First-principles data

amorphous gallium zinc oxide with an atomic Ga:Zn ratio of 2:1, Ga atom (bonded to 4 O; 1.72 Å from the defect) at an O vacancy with two H 3.4 and 5.8 Å away (charge +2; as one H on metal and a hydroxyl; the missing O was bonded to 2 Ga and 1 Zn; the metals nearest to the vacant site are Ga at 1.7 Å, Ga at 2.0 Å, Zn at 2.2 Å, Ga at 3.3 Å and Zn at 3.4 Å) by LAK on r²SCAN geometries (remark: such values missed their lab check; a learned potential made the glass; includes a lasting rearrangement of the glass) => nuclear quadrupole coupling constant C_Q of ⁷¹Ga -20.1 MHz
amorphous indium gallium oxide with an atomic In:Ga ratio of 1:2, Ga atom (bonded to 5 O; 3.92 Å from the defect) at interstitial H (charge -1; as a hydroxyl; nearest metals Ga at 2.5 Å, Ga at 2.6 Å, In at 2.7 Å, In at 3.2 Å and Ga at 3.2 Å) by r²SCAN (remark: such values missed their lab check; a learned potential made the glass; metals trap two of the electrons, and in HSE06 such forms are almost never as stable as charge +1) => nuclear quadrupole coupling constant C_Q of ⁷¹Ga -17.5 MHz, η (EFG) 0.44
amorphous gallium zinc oxide with an atomic Ga:Zn ratio of 5:1, Ga atom (bonded to 5 O; to 6 O without the defect; 3.68 Å from the defect) at an O vacancy (charge 0; the missing O was bonded to 3 Ga; nearest metals Ga at 1.5 Å, Ga at 1.5 Å, Ga at 2.4 Å, Ga at 2.9 Å and Ga at 3.3 Å) by LAK on r²SCAN geometries (remark: such values missed their lab check; a learned potential made the glass) => nuclear quadrupole coupling constant C_Q of ⁷¹Ga -20.3 MHz
amorphous In-Ga oxide (In:Ga = 1:5), Ga atom (bonded to 5 O; to 4 O without the defect; 2.37 Å from the defect) at interstitial H (charge -1; as a hydroxyl; nearest metals Ga at 2.4 Å, Ga at 2.7 Å, In at 2.7 Å, Ga at 2.8 Å and In at 3.2 Å) by r²SCAN (remark: such values missed their lab check; a learned potential made the glass; it may ionize in a larger cell; metals trap two of the electrons, and in HSE06 such forms are almost never as stable as charge +1; the sign means little, as η is near 1) => nuclear quadrupole coupling constant C_Q of ⁷¹Ga 16.7 MHz, η (EFG) 0.94
amorphous mixed oxide of indium, gallium and zinc in the atomic proportions 1:4:1, Ga atom (neighbours O at 1.86, 1.88, 1.94 and 2.17 Å; H at 1.64 Å; nearest metal Ga at 3.00 Å; 1.64 Å from the defect) at an O vacancy holding one H (charge -1; as H on metal; the missing O was bonded to 1 In and 2 Ga; nearest metals In at 1.8 Å, Ga at 1.8 Å, Ga at 2.4 Å, Ga at 3.2 Å and Ga at 3.3 Å) by r²SCAN (remark: such values missed their lab check; a learned potential made the glass; metals trap two of the electrons, and in HSE06 such forms are almost never as stable as charge +1) => nuclear quadrupole coupling constant C_Q of ⁷¹Ga -16.1 MHz, η (EFG) 0.78
amorphous mixed oxide of indium, gallium and zinc in the atomic proportions 2:3:1, Ga atom (bonded to 4 O; 2.40 Å from the defect) at an O vacancy (charge +2; the missing O was bonded to 1 In, 2 Ga and 1 Zn; nearest metals In at 2.0 Å, Ga at 2.0 Å, Zn at 2.2 Å, Ga at 2.4 Å and Ga at 3.4 Å) by HSE06 on r²SCAN geometries (remark: such values missed their lab check; a learned potential made the glass; includes a lasting rearrangement of the glass; the sign means little, as η is near 1) => nuclear quadrupole coupling constant C_Q of ⁷¹Ga 11.1 MHz
amorphous gallium zinc oxide with an atomic Ga:Zn ratio of 1:1, Ga atom (bonded to 4 O; 2.40 Å from the defect) at an O vacancy holding two H (charge +2; as one H on metal and a hydroxyl; the missing O was bonded to 2 Ga and 1 Zn; nearest metals Ga at 1.7 Å, Ga at 1.9 Å, Zn at 2.3 Å, Zn at 2.7 Å and Ga at 3.4 Å) by HSE06 on r²SCAN geometries (remark: such values missed their lab check; a learned potential made the glass) => nuclear quadrupole coupling constant C_Q of ⁷¹Ga 17.7 MHz